Simulation summary

rVV10 predicts that a two-dimensional crystal of monoclinic SnGeS2Se2 (space group P21/m, no. 11) (1 layer thick) has a theoretical band gap of 0.30 eV. HISS+SOC gives the tetragonal Ba2SrCa(110) surface (space group P4mm, no. 99) (t_film = 13.5 Å) a theoretical band gap of 0.00 eV. HSE06+D3(BJ) predicts that a sheet of VPt3S2Se6 (space group Pm) (2 layers) (remark: doubtful) has a theoretical band gap of 0.52 eV. DFT-HSE06 gives the (010) surface of MnNi5 (space group Cmmm) (5.2 Å film) a theoretical band gap of 0.00 eV.